Simulation summary

- tetragonal LaPd2Sb2 [P4/nmm, tetragonal], (100) facet, film thickness 9.3 Å: GGA-PBEsol work function Φ 4.19 eV
- hexagonal VWN2 [P-6m2, hexagonal], (11-20) facet, film thickness 4.2 Å: GGA-PBE work function Φ 4.15 eV
- tetragonal WSi2, (001) facet, film thickness 11.7 Å: WC work function Φ 4.53 eV [measured: WSi2 (I4/mmm): work function 4.7 eV (300 K)]
- HfSnSe4 [I41/a], (001) surface, 13.7 Å film: GGA-PBE work function Φ 5.94 eV
- orthorhombic FeAlF5 [Immm, orthorhombic], (100) facet, film thickness 5.4 Å: GGA-PBEsol work function Φ 4.43 eV
- orthorhombic Ru2IrAg [Pmmm, orthorhombic], (110) facet, film thickness 8.9 Å: GGA-PBE work function Φ 4.98 eV
- tetragonal PtNiGa2 [P4/mmm, tetragonal], (110) facet, film thickness 6.4 Å: LDA work function Φ 4.91 eV
- GeSb2Se4, As substituting for Se (next to 3 Sb) in a sheet, under +2.4% of biaxial strain in its plane, 6.25% As: rev-vdW-DF2 (remark: doubtful) work function Φ 5.84 eV
- SrHfSe6, neutral Hf-on-Sr antisite (Hf_Sr) in a sheet, 32-atom supercell: GGA-PBE (remark: doubtful) work function Φ 4.73 eV
- monoclinic LiAgCo2O4 [C2/m, monoclinic], (010) facet, film thickness 4.3 Å: GGA-PBEsol work function Φ 4.43 eV
- MgYGa [P-62m], (10-10) surface, 18.5 Å film: r²SCAN work function Φ 3.29 eV
- VPt2, film with its surfaces parallel to the (001) planes, thickness ≈ 13 Å, Ni substituted for the outermost Pt: GGA-PBE work function Φ 4.71 eV
- PdTa2S3Se3 [Cm], sheet, 2 layers: LDA (remark: doubtful) work function Φ 5.66 eV
- monoclinic Ge2BiSbTe5 [Cm, monoclinic], (010) facet, film thickness 9.1 Å: GGA-PBEsol work function Φ 4.62 eV
- hexagonal Mg2Zn [P-62m, hexagonal], (10-10) facet, film thickness 4.6 Å: GGA-PBE work function Φ 3.72 eV
- trigonal TiMoN [P3m1, trigonal], (11-20) facet, film thickness 6.0 Å: r²SCAN work function Φ 3.47 eV
- AuSn4, film with its surfaces parallel to the (001) planes, approximately 10 Å thick: GGA-PBE work function Φ 4.29 eV
- tetragonal SrGa4 [I4/mmm, tetragonal], (100) facet, film thickness 8.8 Å: GGA-PBEsol work function Φ 3.85 eV
- monoclinic Hf4AgCu [C2/m, monoclinic], (100) facet, film thickness 5.7 Å: GGA-PBEsol work function Φ 3.94 eV
- CoPdGeSi [P21], (100) surface, 4.7 Å film: GGA-PBE work function Φ 4.58 eV
- tetragonal CuO [P42/mmc, tetragonal], (101) facet, film thickness 5.0 Å: GGA-PBE work function Φ 5.06 eV [measured: CuO (C2/c): work function 5.34 eV (photoelectric threshold of semiconductor, surface possibly not fully clean)]
- RhCo [R-3m], (10-10) surface, 4.6 Å film: r²SCAN work function Φ 4.68 eV
- monoclinic NiFe [C2/m, monoclinic], (100) facet, film thickness 8.2 Å: GGA-PBE work function Φ 4.90 eV
- RuO2, film with its surfaces parallel to the (100) planes, approximately 11 Å thick: RPBE work function Φ 5.53 eV